First-principles data

- cubic GaAs (111)B deposited on rhombohedral Al2O3 (0001): r²SCAN+rVV10 work of separation W_sep 1.41 J/m², shortest interfacial contact distance 1.90 Å, potential step due to the interface dipole 0.453 eV
- B2 PrCd (111) deposited on NaCl-type LaBi (100): r²SCAN+rVV10 work of separation W_sep 1.26 J/m², shortest interfacial contact distance 2.94 Å, contact potential difference V_CPD -0.204 eV
- cubic CaF2 (111) deposited on cubic ZnS (111)A, coincidence cell 2: r²SCAN+rVV10 work of separation W_sep 0.692 J/m², shortest interfacial contact distance 2.15 Å, potential step due to the interface dipole -0.810 eV
- P-4m2 AlGaAs2(100) [zincblende (110)] on P-4m2 AlInP2(100) [zincblende (110)]: r²SCAN+rVV10 work of separation W_sep 2.13 J/m², shortest interfacial contact distance 2.36 Å, potential step due to the interface dipole -0.0972 eV
- body-centered cubic Li (111) deposited on rock-salt ThGe (100), coincidence cell 2: r²SCAN+rVV10 work of separation W_sep 1.43 J/m², shortest interfacial contact distance 2.68 Å, contact potential difference V_CPD -0.967 eV
- cubic ZnTe (110) deposited on cubic YN (100), coincidence cell 2: r²SCAN+rVV10 work of separation W_sep 0.493 J/m², shortest interfacial contact distance 2.00 Å, potential step due to the interface dipole 1.46 eV
- P42/mnm MgF2(110) on P42/mnm TiO2(110), fit 4: r²SCAN+rVV10 work of separation W_sep 0.772 J/m², shortest interfacial contact distance 1.92 Å, potential step due to the interface dipole 0.734 eV
- rhombohedral Bi (01-12) deposited on monoclinic Ta2Se3 (10-1): r²SCAN+rVV10 work of separation W_sep 0.467 J/m², shortest interfacial contact distance 3.24 Å, contact potential difference V_CPD -0.572 eV
- B2 TlCl (110) deposited on monoclinic La2SiO5 (010), coincidence cell 2: r²SCAN+rVV10 work of separation W_sep 0.864 J/m², shortest interfacial contact distance 2.33 Å, potential step due to the interface dipole 0.254 eV
- hexagonal Ho (0001) deposited on orthorhombic RuB2 (100): r²SCAN+rVV10 work of separation W_sep 4.37 J/m², shortest interfacial contact distance 2.52 Å, contact potential difference V_CPD -1.69 eV
- α-Tl (0001) deposited on trigonal Ti2O (0001): r²SCAN+rVV10 work of separation W_sep 2.28 J/m², shortest interfacial contact distance 2.84 Å, contact potential difference V_CPD -0.964 eV
- tetragonal TlSe (110) deposited on cubic CdS (110): r²SCAN+rVV10 work of separation W_sep 0.524 J/m², shortest interfacial contact distance 2.74 Å, potential step due to the interface dipole -0.992 eV
- cubic HoTl (100) deposited on orthorhombic perovskite BaTiO3 (100): r²SCAN+rVV10 (remark: this method failed a lab check: work of separation) work of separation W_sep 3.08 J/m²
- anti-Ruddlesden-Popper Na4OI2 (001) deposited on cubic BaSnO3 (100): r²SCAN+rVV10 work of separation W_sep 0.403 J/m², shortest interfacial contact distance 2.46 Å, potential step due to the interface dipole 0.108 eV
- rhombohedral YOF (0001) deposited on monoclinic AlGa3N4 (010) [wurtzite (11-20)]: r²SCAN+rVV10 work of separation W_sep 0.724 J/m², shortest interfacial contact distance 1.74 Å, potential step due to the interface dipole -1.05 eV
- Fm-3m Cu(100) on I-42m Ag2BaGeS4(001): r²SCAN+rVV10 (remark: this method failed a lab check: work of separation) work of separation W_sep 1.18 J/m²
- orthorhombic YSi (001) deposited on cubic VN (100), coincidence cell 2: r²SCAN+rVV10 work of separation W_sep 1.53 J/m², shortest interfacial contact distance 2.32 Å, contact potential difference V_CPD -0.548 eV
- tetragonal Pd4Se (001) deposited on polar orthorhombic ZrO2 (100): r²SCAN+rVV10 (remark: this method failed a lab check: work of separation) work of separation W_sep 1.34 J/m²
- R-3c PrAlO3(11-20) on Ama2 Sr2SnS4(100): r²SCAN+rVV10 work of separation W_sep 0.648 J/m², shortest interfacial contact distance 2.40 Å, potential step due to the interface dipole 1.08 eV
- Pm-3m LaAlO3(110) on Fd-3m Si(100), fit 3: r²SCAN+rVV10 work of separation W_sep 1.58 J/m², shortest interfacial contact distance 1.71 Å, potential step due to the interface dipole -1.24 eV
- cubic Laves phase YRh2 (100) deposited on double perovskite Ca3WO6 (010): r²SCAN+rVV10 (remark: this method failed a lab check: work of separation) work of separation W_sep 1.89 J/m²
- cubic Si (110) deposited on orthorhombic ZnSiN2 (010): r²SCAN+rVV10 work of separation W_sep 2.59 J/m², shortest interfacial contact distance 1.78 Å, potential step due to the interface dipole 0.720 eV
- face-centered cubic Pd (100) deposited on cubic Yb (100): r²SCAN+rVV10 work of separation W_sep 3.78 J/m², shortest interfacial contact distance 2.78 Å
- trigonal La2O3 (0001) deposited on cubic K2PdCl6 (111): r²SCAN+rVV10 work of separation W_sep 0.619 J/m², shortest interfacial contact distance 2.57 Å, potential step due to the interface dipole -0.177 eV
- B1 MgO (100) deposited on hexagonal BeO (10-10): r²SCAN+rVV10 work of separation W_sep 0.851 J/m², shortest interfacial contact distance 1.80 Å, potential step due to the interface dipole -1.70 eV
- cubic MgS (100) deposited on orthorhombic YFeO3 (100): r²SCAN+rVV10 work of separation W_sep 0.805 J/m², shortest interfacial contact distance 2.10 Å, potential step due to the interface dipole 0.253 eV
- hexagonal V2AlC (0001) deposited on 413 MAX phase AlTi4N3 (0001): r²SCAN+rVV10 work of separation W_sep 5.69 J/m², shortest interfacial contact distance 2.88 Å, contact potential difference V_CPD -0.0969 eV
- Pt(001) on Ga2O3(01−12) (corundum structure): r²SCAN+rVV10 (remark: this method failed a lab check: a work of adhesion's change between two substrates) work of separation W_sep 1.69 J/m², min(W_sep, 2γ_metal) 1.69 J/m², wetting angle θ 109 deg
- cubic LaP (100) deposited on cubic CdTe (100): r²SCAN+rVV10 work of separation W_sep 0.656 J/m², shortest interfacial contact distance 2.56 Å, potential step due to the interface dipole -0.935 eV
- C2/c ZnSiO3(110) on P42/mnm TiO2(100), fit 2: r²SCAN+rVV10 work of separation W_sep 0.978 J/m², shortest interfacial contact distance 1.83 Å, potential step due to the interface dipole 0.320 eV
- cubic CoSi2 (111) deposited on cubic Fe (110): r²SCAN+rVV10 work of separation W_sep 3.99 J/m², shortest interfacial contact distance 2.22 Å, contact potential difference V_CPD 0.148 eV
- Fd-3m Mg2GeO4(110) on P4mm BaTiO3(110): r²SCAN+rVV10 work of separation W_sep 2.95 J/m², shortest interfacial contact distance 1.77 Å, potential step due to the interface dipole 0.581 eV